Simulation summary

[PBE0@PBE] fluorite-type SiO₂: calculated VBM–CBM gap = 4.02 eV; vs experiment: SiO2 (phase not stated): band gap 8.6 eV (bulk)